Simulation summary

Q: What does PBEsol give for a (010) slab of Au2GaSn2 (space group Cmc21) (13.0 Å film)?
A: The surface energy γ is 0.56 J/m^2.

Task: estimate the LDA result for a (010) slab of Al5PAsSb3 (space group Imm2) (8.4 Å film) (remark: doubtful: it includes the strain energy of another functional's geometry).
Answer: surface energy γ 0.75 J/m^2

Q: What does HSE06+D3(BJ) give for neutral Li_i in Pt5S3Se6Te (space group P3m1) (45-atom cell, from the pure elements) (remark: doubtful: it includes the strain energy of another functional's geometry)?
A: The ΔEf is -1.54 eV.

Q: What does PET-OMat-S (machine-learned potential) give for Zr2GaS4 (space group P2/m)?
A: The cell volume per atom is 24.1 A^3/atom.